Q: What does r2SCAN+SOC give for the (101) facet of tetragonal PtIr₂Ti₃ (space group #123) (11.1 Å thin film)?
A: The electronic DOS in a window of about ±0.2 eV centered on the Fermi energy is 0.739 states/eV per atom.

Task: estimate the PBEsol result for monoclinic aluminum oxide (Al₂O₃) (space group #14).
Answer: ΔHf -3.00 eV per atom
Measurements on Al2O3 (phase not stated) find a formation enthalpy of -1676 kJ/mol (298.15 K).

Q: What does LDA give for the (010) surface of KAuSe (space group Cmcm) (12.2 Å film)?
A: The E_vac − E_VBM is 4.46 eV.

Task: estimate the PBEsol result for Re substituting for Mo in D019 MoCo3 (space group P63/mmc) (16.7% Re).
Answer: a 5.035 Å, unit cell dimension c 4.028 Å, average nearest-neighbor distance at the 12-coordinate dopant site 2.501 Å and volume change per atom -0.229 %

Task: estimate the HSE06 result for a neutral Ag monovacancy (V_{Ag}) in monoclinic Sn₄AgAuCo₂ (space group #10) (calculated in a cell of 32 atoms).
Answer: electronic DOS in a window of about ±0.4 eV centered on the Fermi energy 0.450 states/eV per atom

Q: What does LDA give for a free-standing 2D crystal of orthorhombic GeSeTe (space group #25) (5-layer slab)?
A: The energy of cleavage is 0.34 J/m2.

Task: estimate the HSEsol+SOC result for the (001) facet of monoclinic Pd₄PtTa₂ (space group #12) (12.6 Å thin film) (remark: doubtful: it includes the strain energy of another functional's geometry).
Answer: γ_surf 2.71 J/m2

Q: What does HISS give for an Au dopant on a Pt site (Au_{Pt}) in tetragonal Ga₃PtSr (space group #107) (on 1 of 5 sublattice sites)?
A: The electronic DOS in a window of about ±0.4 eV centered on the Fermi energy is 0.340 states/eV per atom.

Q: What does DD-RSH-CAM give for a Zr dopant on a Mo site (Zr_{Mo}) in tetragonal barium molybdate (on 1 of 4 sublattice sites)?
A: The computed energy separation between the highest filled and lowest empty states is 4.630 eV, the cell spin magnetic moment is 2 μ_B and the max. atomic spin moment ms is 0.872 μ_B.

Q: What does HSE06 give for Sr2Y2Cu2SeSTe4 (space group Amm2)?
A: The computed energy gap is 1.36 eV.

Task: estimate the r2SCAN+D4 result for rhombohedral Ag₃AsO₃ (space group #161).
Answer: effective mass of electrons 1.00 m_e

Task: estimate the r2SCAN+D3(BJ) result for a Sb dopant on a Bi site (Sb_{Bi}) in monoclinic BiScCa₂O₆ (space group #14) (on 1 of 4 sublattice sites).
Answer: substitution energy -2.75 eV